First-principles data

formula  space group  case  method  result
MgTi2O4  Fd-3m  +2.4% uniaxial strain along [111]  r²SCAN  average DOS within approximately ±0.4 eV of the Fermi level 0.601 states/eV per atom; strain energy per atom 3.438 meV/atom; uniaxial tensile stress (negative in compression) 4.520 GPa
Ir-Pd compound Ir3Pd5  C2/c, No. 15  -  vdW-DF2  average DOS within approximately ±0.4 eV of the Fermi level 1.716 states/eV per atom; total energy with respect to the P4/mmm structure 4.33 meV/atom
molybdenum cobalt silicide (MoCoSi4)  R-3m, No. 166  -  SCAN  average DOS within approximately ±0.4 eV of the Fermi level 0.345 states/eV per atom
TaGe2  Pnma  +1.5% uniaxial strain along [100]  HISS  average DOS within approximately ±0.4 eV of the Fermi level 0.338 states/eV per atom